First-principles data

| Crystal | Symmetry | Case | Method | Remark | CBM effective mass [mₑ] | expt. |
|---|---|---|---|---|---|---|
| tetragonal Na2BaSiSe4 | I-42m, tetragonal | - | WC | doubtful | 0.22 | - |
| tetragonal RbKCu2C4 | P-4m2, tetragonal | - | DFT-r2SCAN | - | 0.42 | - |
| rhombohedral SrGeS2O8 | R-3m, rhombohedral | - | DFT-PBEsol | - | 1.09 | - |
| tetragonal RbCl2 | I4/mmm, tetragonal | +3% biaxial strain parallel to (110), zero out-of-plane strain | BEEF-vdW | - | 1.73 | - |
| tetragonal Cs2NiBrCl5 | I4mm, tetragonal | -1.2% biaxial strain parallel to (001) | sX-LDA | - | 1.08 | - |
| face-centered cubic Ar | - | - | DFT (LDA) | - | 0.50 | electron mass = 0.5 m_e (solid, from Wannier series of Xe impurity, impurity exciton spectra) |
| rhombohedral Al3B4N7 | R3m, rhombohedral | +1% axial strain in the [11-20] direction | DFT-r2SCAN | - | 0.42 | - |
| tetragonal GaBN2 | P-4m2, tetragonal | +2% axial strain in the [110] direction | DFT-PBEsol | doubtful: the result may have an error that comes from the set-up or the analysis | 0.46 | - |
| monoclinic C10H6Tl2F4N4 | C2/m, monoclinic | at 4 gigapascals | N12 | - | 1.43 | - |
| triclinic C16H12N2O8PtS4 | P-1, triclinic | at 4 gigapascals | DFT (LDA) | - | 1.04 | - |
| cooperite (PtS) | - | +1.5% biaxial strain parallel to (001) | DFT (LDA) | - | 1.04 | - |
| orthorhombic CClN | Pmmn, orthorhombic | at 1.5 gigapascals | DFT-r2SCAN | - | 0.86 | - |
| monoclinic Ag2ZnSiS4 | Pc, monoclinic | -1.5% axial strain in the [010] direction | DFT-PBEsol | - | 0.19 | - |
| monoclinic Ga5AlP4As2 | Cm, monoclinic | - | DFT-r2SCAN | doubtful | 0.33 | - |
| tetragonal CdB2O4 | I4/m, tetragonal | -2.4% axial strain in the [001] direction | rev-vdW-DF2 | - | 0.62 | - |
| SrCdCr2O8 | I-4m2 | - | DFT-PBEsol | doubtful | 4.26 | - |